First-principles data

r2SCAN gives CoRu2Ir3 (P21/m) a NN Ru–Ir separation of 2.62 angstrom and a NN Co–Ir separation of 2.64 angstrom. r2SCAN predicts that Cu4Zn3 (Immm) has a NN Cu–Zn separation of 2.54 angstrom. r2SCAN+U predicts that Rb2GaWF6 (Fm-3m, cubic) has a NN W–F separation of 2.07 angstrom, a NN Ga–F separation of 2.44 angstrom and a NN Rb–F separation of 3.20 angstrom. r2SCAN predicts that YPtAg (Cmcm, orthorhombic) has a dNN(Ag–Ag) of 2.81 angstrom, a NN Pt–Ag separation of 2.88 angstrom and a NN Y–Pt separation of 2.90 angstrom.